DFT results

LDA gives Sr2In3Bi2 (C2/m) an electronic density of states near the Fermi level (within about 0.2 eV) of 0.462 states/eV per atom.
r2SCAN predicts that V11Cr (010) (Cmmm) (18.8-Å-thick slab) has an electronic density of states near the Fermi level (within about 0.2 eV) of 1.534 states/eV per atom.
PBEsol gives Hf4IrAu (110) (P4/mmm) (4.6-Å-thick slab) an electronic density of states near the Fermi level (within about 0.2 eV) of 1.093 states/eV per atom.
HSE06 predicts that Co4PdAl5 (P4/mmm) has an electronic density of states near the Fermi level (within about 0.2 eV) of 0.123 states/eV per atom.
vdW-DF3-opt2 gives Ti3Co (100) (Imm2) (8.6-Å-thick slab) an electronic density of states near the Fermi level (within about 0.2 eV) of 1.444 states/eV per atom.
r2SCAN gives the (11-20) surface of PtNi2Cu3 (P3m1) (6.5 Å film) an electronic density of states near the Fermi level (within about 0.2 eV) of 0.639 states/eV per atom, a spin polarisation of the electronic states near the Fermi level of -44.59 % and a max. atomic spin moment ms of 1.116 μB.
BLYP predicts that a (100)-cut slab of SrMgAg5 (thickness ~7 Å, Li replacing the outermost Ag atoms) has an electronic density of states near the Fermi level (within about 0.2 eV) of 0.493 states/eV per atom.
LDA predicts that a (101)-oriented surface of cobalt digermanide (CoGe2) (I4/mcm) (7.5-Å-thick slab) has an electronic density of states near the Fermi level (within about 0.2 eV) of 0.574 states/eV per atom.
AM05 predicts that TaPtCuZn (F-43m) has an electronic density of states near the Fermi level (within about 0.2 eV) of 0.324 states/eV per atom and a mean Fermi velocity ⟨vF⟩ of 2.894 10⁵ m/s.
r2SCAN+SOC predicts that PtAgBi2 (P-3m1) has an electronic density of states near the Fermi level (within about 0.2 eV) of 0.399 states/eV per atom and a mean Fermi velocity ⟨vF⟩ of 6.108 10⁵ m/s.
AM05 gives a (110) film of Pd4AuCu (about 12 Å thick) an electronic density of states near the Fermi level (within about 0.2 eV) of 1.325 states/eV per atom.
PBEsol predicts that CoPt (001) (P4/nmm) (7.2-Å-thick slab) has an electronic density of states near the Fermi level (within about 0.2 eV) of 1.187 states/eV per atom, a spin polarisation of the electronic states near the Fermi level of -52.63 % and a max. atomic spin moment ms of 1.868 μB.
vdW-DF-C09 gives Ta5Rh4Pd (101) (P4/mmm) (11.2-Å-thick slab) an electronic density of states near the Fermi level (within about 0.2 eV) of 0.847 states/eV per atom.
BEEF-vdW gives AuAg4In (100) (Cmmm) (8.2-Å-thick slab) (remark: doubtful) an electronic density of states near the Fermi level (within about 0.2 eV) of 0.312 states/eV per atom.
PBEsol predicts that MgIrZn2 (I4/mmm) has an electronic density of states near the Fermi level (within about 0.2 eV) of 0.351 states/eV per atom, a mean Fermi velocity ⟨vF⟩ of 7.117 10⁵ m/s, a G_VRH of 55.35 GPa, a Young's modulus (Voigt–Reuss–Hill average) of 146.4 GPa, a c11 of 167.9 GPa and a c12 of 116.7 GPa.
r2SCAN+SOC predicts that the (10-10) surface of Mg3PtAl3Ge2 (P-62m) (17.5 Å film) has an electronic density of states near the Fermi level (within about 0.2 eV) of 0.227 states/eV per atom.
HSE12s predicts that a (11-20) film of Pd2AsTe (about 8 Å thick, with Se for the outermost Te) (remark: doubtful) has an electronic density of states near the Fermi level (within about 0.2 eV) of 0.328 states/eV per atom.
HSE06 predicts that CoGa2 (I4/mmm) has an electronic density of states near the Fermi level (within about 0.2 eV) of 0.409 states/eV per atom.
vdW-DF3-opt1 gives a (110)-cut slab of MgInSnBi (around 7 Å in thickness, indices relative to the ordered structure's axes) an electronic density of states near the Fermi level (within about 0.2 eV) of 0.558 states/eV per atom.
LDA gives Zr5Zn4Ga (P4/mmm) an electronic density of states near the Fermi level (within about 0.2 eV) of 0.654 states/eV per atom.
HSE06 predicts that a (10-10) film of RhIn2 (about 13 Å thick, with Al for the outermost In) has an electronic density of states near the Fermi level (within about 0.2 eV) of 0.324 states/eV per atom.
PBEsol gives the (010) surface of LiAg3Ru2O6 (C2/m) (4.4 Å film) an electronic density of states near the Fermi level (within about 0.2 eV) of 0.327 states/eV per atom, a spin polarisation of the electronic states near the Fermi level of 23.00 % and a max. atomic spin moment ms of 0.344 μB.
HSE06 gives TiTaNb2C3 (11-20) (R3m) (6.2-Å-thick slab) an electronic density of states near the Fermi level (within about 0.2 eV) of 0.437 states/eV per atom.
MS1 predicts that Hf2Ru6C (111) (Fm-3m) (18.3-Å-thick slab) has an electronic density of states near the Fermi level (within about 0.2 eV) of 0.955 states/eV per atom.